Computed values

Crystal & Symmetry & System & Functional & Result \\
\hline
rhombohedral Sc4Co2PdZn & R-3m & spins alternating (10-10) planes & vdW-DF2 & density of states within about 0.4 eV of the Fermi energy 0.700 states/eV per atom; largest on-site spin moment 0.000 Bohr magnetons \\
rhombohedral MnAgCu2 & R-3m & at 10 GPa & GGA-PBEsol & density of states within about 0.4 eV of the Fermi energy 0.434 states/eV per atom; largest on-site spin moment 3.545 Bohr magnetons \\
Ti8Fe6IrPt & I4/mmm & -2% biaxial strain in the (110) plane & HSE12s & density of states within about 0.4 eV of the Fermi energy 0.382 states/eV per atom \\
orthorhombic La2Mn4RhB4 & Fmmm & - & r²SCAN & density of states within about 0.4 eV of the Fermi energy 0.511 states/eV per atom; DOS spin polarization near E_F -45.08 %; largest on-site spin moment 2.527 Bohr magnetons \\